According to r2SCAN meta-GGA, a Zn atom (bonded to 4 O; 3.74 Å from the defect) at an O vacancy holding two H (charge +2; as one H on metal and a hydroxyl; the missing O was bonded to 2 In and 1 Zn; nearest metals In at 2.1 Å, In at 2.1 Å, Zn at 2.6 Å, Zn at 3.6 Å and Zn at 3.6 Å) in amorphous InGaZnO4 of low density (5.53 g/cm³) (remark: such values missed their lab check; a learned potential made the glass) has a ⁶⁷Zn quadrupole coupling constant (C_Q) of 26.7 MHz and an asymmetry parameter η of the electric field gradient tensor of 0.32.